First-principles data

When C4Cl4S3 (P-1) (under biaxial strain of +1.5% in the (001) plane, other dimensions fixed) is calculated with r2SCAN+D3(BJ), the strain energy is 0.681 meV atom⁻¹ and the average in-plane stress (tensile positive) is 0.334 GPa.
When Si (Ia-3) (under uniaxial strain of +3% in the [110] direction, other dimensions fixed) is calculated with r²SCAN, the strain energy is 9.432 meV atom⁻¹ and the σ_uniaxial (tensile > 0) is 5.375 GPa.
We ran MACE-MPA-0 (machine-learned potential) on Rb2SiSb2 (Ibam) (-0.5% biaxial strain in the (010) plane) and found that its strain energy is 0.242 meV atom⁻¹ and its average in-plane stress (tensile positive) is -0.199 GPa.
We ran GGA-PBEsol on LiTlTiF6 (P312) (under biaxial strain of +1.5% in the (0001) plane) and found that its strain energy is 0.666 meV atom⁻¹ and its average in-plane stress (tensile positive) is 0.801 GPa.
We ran GGA-PBEsol on Hf2Ir2Co2GaAl (P-4m2) (under biaxial strain of -2.4% in the (001) plane, other dimensions fixed) (remark: doubtful) and found that its strain energy is 24.99 meV atom⁻¹.
We ran GGA-PBEsol on Sc8Te3Se9 (C2) (under biaxial strain of +4.5% in the (010) plane, other dimensions fixed) and found that its strain energy is 31.31 meV atom⁻¹ and its average in-plane stress (tensile positive) is 4.271 GPa.
When Fe4NiGa2 (R-3m) (under biaxial strain of +0.75% in the (0001) plane) is calculated with PET-OMat-S (machine-learned potential), the strain energy is 1.396 meV atom⁻¹ and the average in-plane stress (tensile positive) is 2.433 GPa.
We ran PET-OMat-S (machine-learned potential) on CdZnTe2 (R3m) (under biaxial strain of -3% in the (0001) plane, other dimensions fixed) and found that its strain energy is 17.37 meV atom⁻¹ and its average in-plane stress (tensile positive) is -3.019 GPa.
We ran r²SCAN on vacancy-ordered double perovskite Rb2SeBr6 (under uniaxial strain of -1.2% in the [111] direction) and found that its strain energy is 0.411 meV atom⁻¹ and its σ_uniaxial (tensile > 0) is -0.299 GPa.
When B2SbAs (Cm) (under uniaxial strain of +1% in the [100] direction) is calculated with PET-OMAD-S (machine-learned potential), the strain energy is 1.060 meV atom⁻¹ and the σ_uniaxial (tensile > 0) is 2.122 GPa.
We ran PET-OMat-S+D3(BJ) (machine-learned potential) on C6H8Al2O4 (P-1) (under uniaxial strain of +1% in the [001] direction) and found that its strain energy is 0.040 meV atom⁻¹ and its σ_uniaxial (tensile > 0) is 0.118 GPa.
When scheelite-type ScVO4 (I41/a) (-2.4% uniaxial strain along [110], other dimensions held) is calculated with GGA-PBEsol, the strain energy is 4.960 meV atom⁻¹ and the σ_uniaxial (tensile > 0) is -6.083 GPa.
When Mn2B (I4/mcm) (-1.5% biaxial strain in the (001) plane) is calculated with MACE-MPA-0 (machine-learned potential), the strain energy is 5.286 meV atom⁻¹ and the average in-plane stress (tensile positive) is -6.558 GPa.
When K3BiAs6Se12 (P-3) (under uniaxial strain of +2% in the [1-100] direction) is calculated with GGA-PBEsol, the strain energy is 1.013 meV atom⁻¹ and the σ_uniaxial (tensile > 0) is 0.669 GPa.
When HgPb3Se2Te2 (Cmmm) (under biaxial strain of +2.4% in the (010) plane) is calculated with GFN1-xTB (tight binding), the strain energy is 22.95 meV atom⁻¹ and the average in-plane stress (tensile positive) is 5.247 GPa.
When chalcopyrite ZnSiAs2 (I-42d) (+3.6% uniaxial strain along [001]) is calculated with PET-MAD-S 1.6 (machine-learned potential), the strain energy is 6.672 meV atom⁻¹ and the σ_uniaxial (tensile > 0) is 2.857 GPa.
When V3Mo3Si2 (R32) (+5.4% [1-100]/[0001] shear strain) is calculated with PET-MAD-S 1.6 (machine-learned potential), the strain energy is 17.54 meV atom⁻¹ and the τ is 7.700 GPa.
When ZnGaF5 (Immm) (under uniaxial strain of -1.5% in the [100] direction) is calculated with GGA-PBEsol (remark: doubtful: two programs disagree under PBEsol), the strain energy is 2.514 meV atom⁻¹.
We ran r²SCAN on PtZr3S6Se2 (R-3m) (under uniaxial strain of +1.6% in the [0001] direction, other dimensions fixed) and found that its strain energy is 1.385 meV atom⁻¹ and its σ_uniaxial (tensile > 0) is 1.262 GPa.
When AgCu3 (C2/m) (under biaxial strain of -1.2% in the (001) plane) is calculated with PET-MAD-S 1.6 (machine-learned potential), the strain energy is 1.600 meV atom⁻¹ and the average in-plane stress (tensile positive) is -1.746 GPa.
We ran MACE-MPA-0 (machine-learned potential) on HgInAs (C2/m) (under uniaxial strain of -1.2% in the [001] direction) (remark: doubtful) and found that its strain energy is 0.275 meV atom⁻¹ and its σ_uniaxial (tensile > 0) is -0.282 GPa.
We ran SevenNet-l3i5 (machine-learned potential) on Pd3Ni3GeSi5 (P4mm) (under uniaxial strain of -2.4% in the [110] direction) (remark: doubtful: it relaxed to a cell whose proportions differ from the given one's by over 8%) and found that its strain energy is 4.333 meV atom⁻¹ and its σ_uniaxial (tensile > 0) is -4.496 GPa.
We ran GGA-PBEsol on Fe5Si (P-3m1) (under biaxial strain of +1% in the (0001) plane) and found that its strain energy is 2.896 meV atom⁻¹ and its average in-plane stress (tensile positive) is 4.678 GPa.
We ran r²SCAN on Ba2CdAs2 (Ibam) (+3% [001]/[010] shear strain) and found that its strain energy is 1.415 meV atom⁻¹ and its τ is 0.458 GPa.
When HfGeO4 (I41/a) (+4.5% shear strain between [110] and [001]) is calculated with r²SCAN, the strain energy is 5.436 meV atom⁻¹ and the τ is 3.687 GPa.
When Si4C3Ge (Pm) (+3.6% [100]/[010] shear strain) is calculated with PET-OMat-S (machine-learned potential), the strain energy is 4.790 meV atom⁻¹ and the τ is 3.374 GPa.
We ran EAM (force field) on Pt7Ni (Fm-3m) (-3% uniaxial strain along [111], other dimensions held) and found that its strain energy is 17.66 meV atom⁻¹ and its σ_uniaxial (tensile > 0) is -13.28 GPa.
When C6H2F4O2 (P21/c) (+3% biaxial strain in the (010) plane, other dimensions held) is calculated with r2SCAN+D3(BJ), the strain energy is 2.560 meV atom⁻¹ and the average in-plane stress (tensile positive) is 1.175 GPa.
We ran GGA-PBEsol on Cs2SiF6 (Fm-3m) (-2% biaxial strain in the (111) plane) and found that its strain energy is 1.423 meV atom⁻¹ and its average in-plane stress (tensile positive) is -0.610 GPa.
We ran PET-MAD-S 1.6 (machine-learned potential) on SrMgAg5 (I-4m2) (under biaxial strain of -0.5% in the (001) plane) and found that its strain energy is 0.421 meV atom⁻¹ and its average in-plane stress (tensile positive) is -0.652 GPa.
When CCl3F3Ge (C2/m) (+3% uniaxial strain along [100], other dimensions held) is calculated with r2SCAN+D3(BJ), the strain energy is 0.795 meV atom⁻¹ and the σ_uniaxial (tensile > 0) is 0.339 GPa.
We ran PET-OMat-S (machine-learned potential) on Nb2WCo4Ag (Pmmm) (+1.5% uniaxial strain along [100]) and found that its strain energy is 1.029 meV atom⁻¹ and its σ_uniaxial (tensile > 0) is 1.642 GPa.